Computed values

According to PBEsol, monoclinic CrAgBaTe₃ (space group P2₁/m) has a V/N of 27 A^3/atom.